Formula, Symmetry, System, Method, Electron work function [eV]
orthorhombic Al₃Ir (001) surface, "Cmcm, No. 63", 12.7 Å thin film, HSE06, 4.32
Hf2Co2Au, P4/mbm, "(100) surface, 3.5 Å film", PBEsol+SOC, 3.98
UPTe, I4/mmm, "(100) surface, 4.0 Å film", rVV10, 4.49
RhNiAl2, Fm-3m, "(110) surface, 16.6 Å film", PBEsol, 4.91
LaAg8Te6, R-3, "(10-11) surface, 12.6 Å film", r²SCAN, 5.41
monoclinic CoGaZr₂ (010) surface, "P2₁/m, No. 11", 3.7 Å thin film, LDA, 3.76
hexagonal InLaRu (101̄0) surface, "P6̄2m, No. 189", 19.3 Å thin film, r2SCAN+SOC, 2.56
Ti6Ni2N, C2/m, "(100) surface, 20.1 Å film", LDA, 4.56